Ga6As5N in P31m / PBEsol+D3 (remark: doubtful: it includes the strain energy of another functional's geometry) / energy relative to the composition-weighted average of GaN and GaAs in their P63mc forms: 66.86 meV/atom